formula & case & functional & remark & stable charge q for EF at the VBM of monoclinic HfO2 [e] & lowest-formation-energy charge state for EF at the conduction band edge of m-HfO2 [e] \\
\hline
O vacancy near the interface of the (001) face of monoclinic HfO2 on amorphous SiO2 & 0.5 Å into the monoclinic HfO2 from interface 2, at a site bonded to 2 Hf + 1 Si & HSE & one site in one model; shallow levels aren't counted; includes a wider rearrangement of the stack & 2 & -1 \\